{"formula": "monoclinic Pb₃₁Se₃₂S", "sg": "C2/m, No. 12", "xc": "HSEsol", "mean atomic volume [Å³/atom]": 28.2}
{"formula": "trigonal hafnium silicon telluride (HfSiTe)", "sg": "P3̄m1, No. 164", "xc": "r2SCAN+D4", "magnetization M [μ_B/atom]": 0.00}
{"formula": "LaTaO4", "sg": "Pna21", "xc": "r2SCAN", "heat of formation [eV per atom]": -3.52}
{"formula": "orthorhombic Tl₂WO₆", "sg": "Aea2, No. 41", "case": "(131) surface", "xc": "r2SCAN", "surface energy σ [J/m^2]": 0.54}
{"formula": "K5As4", "sg": "P21/c", "xc": "r2SCAN+rVV10", "heat of formation [eV per atom]": -0.47, "measured": "K5As4 (C2/m): formation enthalpy = -452.7 kJ/mol (298 K)"}
{"formula": "monoclinic SiTeS", "sg": "Cc, No. 9", "xc": "r2SCAN+rVV10", "bulk modulus [GPa]": 25}
{"formula": "orthorhombic ThRu₃", "sg": "Cmcm, No. 63", "xc": "r2SCAN", "electron mean free path–resistivity product λρ_0 [10⁻¹⁶ Ω m²]": 13.9, "resistivity × electron MFP, best axis [10⁻¹⁶ Ω m²]": 9.7, "worst-axis ρλ product [10⁻¹⁶ Ω m²]": 63.1, "current spin polarization (I_maj − I_min)/(I_maj + I_min) [%]": 0.00}
{"formula": "tetragonal Li₂Au₃", "sg": "P4/m, No. 83", "xc": "LDA", "elastic shear modulus [GPa]": 39, "Young's modulus E [GPa]": 105}
{"formula": "MoO3", "sg": "P21", "xc": "r2SCAN", "bulk modulus [GPa]": 95}
{"formula": "rhombohedral C60 polymer (carbon)", "xc": "HSE06+D3", "magnetization M [μ_B/atom]": 0.00}
{"formula": "monoclinic Li₂Ca₂ZnGeAs₄", "sg": "C2/m, No. 12", "case": "(401̄) surface", "xc": "r2SCAN", "surface energy σ [J/m^2]": 0.45}
{"formula": "monoclinic LiTi₅O₈", "sg": "C2/m, No. 12", "xc": "r2SCAN", "crystallographic density D_x [g/cm³]": 4.24, "ΔE vs. competing phases [meV/atom]": 95, "cohesive energy [eV per atom]": 6.40, "DOS at E_F [per eV per atom]": 0.30}
{"formula": "RbCu6O8", "sg": "Pmmm", "xc": "r2SCAN", "mean atomic volume [Å³/atom]": 14.0}
{"formula": "rhombohedral SrCa₂WO₆", "sg": "R3, No. 146", "xc": "HSE06", "magnetization M [μ_B/atom]": 0.00}
{"formula": "Mg2ZrTi2N5", "sg": "R-3m", "xc": "a learned potential, on a structure that the potential relaxed and DFT didn't", "MLIP-relaxed volume (no DFT relaxation) [Å³/atom]": 10.30, "energy of formation ΔE_f from a machine-learned interatomic potential at the geometry optimized with that potential rather than DFT [eV per atom]": -1.508, "ΔE_MLIP vs. competing phases (MLIP-relaxed, not DFT-relaxed) [meV/atom]": 46}
{"formula": "monoclinic V₃O", "sg": "P2₁/m, No. 11", "case": "(100) surface", "xc": "r2SCAN", "electron work function [eV]": 4.47}
{"formula": "orthorhombic V₃Ni₁₀Cu₅Pb₂", "sg": "Pmm2, No. 25", "xc": "r2SCAN", "heat of formation [eV per atom]": -0.08}
{"formula": "VNiPt2", "sg": "Pmmn", "xc": "r2SCAN", "crystallographic density D_x [g/cm³]": 15.50, "ΔE vs. competing phases [meV/atom]": -35, "cohesive energy [eV per atom]": 5.67, "DOS at E_F [per eV per atom]": 0.63}
{"formula": "monoclinic K₂PbSnBr₂Cl₄", "sg": "P2₁/m, No. 11", "xc": "r2SCAN+rVV10", "heat of formation [eV per atom]": -1.61}
{"formula": "monoclinic Cu₃AsSe₃S", "sg": "Cm, No. 8", "xc": "r2SCAN", "heat of formation [eV per atom]": -0.22}
{"formula": "tetragonal LiGaAl₂As₂Se₂", "sg": "P4̄m2, No. 115", "xc": "r2SCAN+rVV10", "elastic shear modulus [GPa]": 29, "Young's modulus E [GPa]": 74}
{"formula": "monoclinic Ca₄Zr₃W₄C₈", "sg": "C2/m, No. 12", "xc": "r2SCAN", "remark": "the magnetic order is undecided", "magnetization M [μ_B/atom]": 0.12}
{"formula": "hexagonal Mo₁₆N₂₁", "sg": "P6̄2m, No. 189", "xc": "r2SCAN", "elastic shear modulus [GPa]": 209, "Young's modulus E [GPa]": 518}
{"formula": "LuY9Co8Al6", "sg": "Pm", "xc": "r2SCAN", "crystallographic density D_x [g/cm³]": 5.70, "ΔE vs. competing phases [meV/atom]": 84, "cohesive energy [eV per atom]": 4.44, "DOS at E_F [per eV per atom]": 0.60}